Calculated properties

Within r2SCAN + spin-orbit coupling, K2Mg3H8 (C2/m) is found to have an energy separation of the spin-split valence bands of 0.00 meV, a linear-in-k valence-band spin-splitting parameter of 0.00 eV Å, an energy separation of the spin-split conduction bands of 0.00 meV and a conduction band spin splitting parameter αc of 0.00 eV Å.
Within r2SCAN + spin-orbit coupling, CsInSnI4 (I4mm) is found to have an energy separation of the spin-split valence bands of 11 meV, an energy separation of the spin-split conduction bands of 10 meV and a conduction band spin splitting parameter αc of 0.75 eV Å.
YNbO4 (I41/amd) was studied in r2SCAN + spin-orbit coupling, where its energy separation of the spin-split valence bands equals 0.00 meV, its linear-in-k valence-band spin-splitting parameter equals 0.00 eV Å, its energy separation of the spin-split conduction bands equals 0.00 meV and its conduction band spin splitting parameter αc equals 0.00 eV Å.
SrC2O4·H2O (P-1) was studied in r2SCAN + spin-orbit coupling, where its energy separation of the spin-split valence bands equals 0.00 meV, its linear-in-k valence-band spin-splitting parameter equals 0.00 eV Å, its energy separation of the spin-split conduction bands equals 0.00 meV and its conduction band spin splitting parameter αc equals 0.00 eV Å.
Within r2SCAN + spin-orbit coupling, KIn(CO3)2 (R-3) is found to have an energy separation of the spin-split valence bands of 0.00 meV, a linear-in-k valence-band spin-splitting parameter of 0.00 eV Å, an energy separation of the spin-split conduction bands of 0.00 meV and a conduction band spin splitting parameter αc of 0.00 eV Å.
Within r2SCAN + spin-orbit coupling, Ba8As5I (I-4) is found to have an energy separation of the spin-split valence bands of 6 meV, a linear-in-k valence-band spin-splitting parameter of 0.17 eV Å and an energy separation of the spin-split conduction bands of 0.00 meV.
Cs4HfTe4 (I-42m) was studied in r2SCAN + spin-orbit coupling, where its energy separation of the spin-split valence bands equals 10 meV, its energy separation of the spin-split conduction bands equals 12 meV and its conduction band spin splitting parameter αc equals 0.25 eV Å.
SrY2PdO6 (P21/c) was studied in r2SCAN + spin-orbit coupling, where its energy separation of the spin-split valence bands equals 0.00 meV, its linear-in-k valence-band spin-splitting parameter equals 0.00 eV Å, its energy separation of the spin-split conduction bands equals 0.00 meV and its conduction band spin splitting parameter αc equals 0.00 eV Å.
C16H30CrO4P2 (P-1) was studied in r2SCAN + spin-orbit coupling, where its energy separation of the spin-split valence bands equals 0.00 meV, its linear-in-k valence-band spin-splitting parameter equals 0.00 eV Å, its energy separation of the spin-split conduction bands equals 0.00 meV and its conduction band spin splitting parameter αc equals 0.00 eV Å.
C11H12ClNO3 (P-1) was studied in r2SCAN + spin-orbit coupling, where its energy separation of the spin-split valence bands equals 0.00 meV, its linear-in-k valence-band spin-splitting parameter equals 0.00 eV Å, its energy separation of the spin-split conduction bands equals 0.00 meV and its conduction band spin splitting parameter αc equals 0.00 eV Å.
Within r2SCAN + spin-orbit coupling, WMo2Se2S4 (P3m1) is found to have an energy separation of the spin-split valence bands of 440 meV and an energy separation of the spin-split conduction bands of 3 meV.
Within r2SCAN + spin-orbit coupling, Li2YNpO6 (R-3) is found to have an energy separation of the spin-split valence bands of 0.00 meV, a linear-in-k valence-band spin-splitting parameter of 0.00 eV Å, an energy separation of the spin-split conduction bands of 0.00 meV and a conduction band spin splitting parameter αc of 0.00 eV Å.
AgBiSF2 (Cmcm) was studied in r2SCAN + spin-orbit coupling, where its energy separation of the spin-split valence bands equals 0.00 meV, its linear-in-k valence-band spin-splitting parameter equals 0.00 eV Å, its energy separation of the spin-split conduction bands equals 0.00 meV and its conduction band spin splitting parameter αc equals 0.00 eV Å.
Within r2SCAN + spin-orbit coupling, Ac(CN2)Br (P21/m) is found to have an energy separation of the spin-split valence bands of 0.00 meV, a linear-in-k valence-band spin-splitting parameter of 0.00 eV Å, an energy separation of the spin-split conduction bands of 0.00 meV and a conduction band spin splitting parameter αc of 0.00 eV Å.
Within r2SCAN + spin-orbit coupling, Cs4V2Se7 (C2/m) is found to have an energy separation of the spin-split valence bands of 0.00 meV, a linear-in-k valence-band spin-splitting parameter of 0.00 eV Å, an energy separation of the spin-split conduction bands of 0.00 meV and a conduction band spin splitting parameter αc of 0.00 eV Å.
Cs5Rb3Br8 (R-3m) was studied in r2SCAN + spin-orbit coupling, where its energy separation of the spin-split valence bands equals 0.00 meV, its linear-in-k valence-band spin-splitting parameter equals 0.00 eV Å, its energy separation of the spin-split conduction bands equals 0.00 meV and its conduction band spin splitting parameter αc equals 0.00 eV Å.